Computed values

* amorphous form of InGaZnO4, In atom (bonded to 5 O; 2.89 Å from the defect) at interstitial H (charge +1; as a hydroxyl; nearest metals Zn at 2.5 Å, Ga at 2.5 Å, In at 2.6 Å, Zn at 2.6 Å and In at 2.9 Å): r2SCAN meta-GGA (remark: such values missed their lab check, which had only other elements; a learned potential made the glass; includes a lasting rearrangement of the glass) quadrupole coupling C_Q of ¹¹⁵In -132 MHz, field-gradient asymmetry η 0.06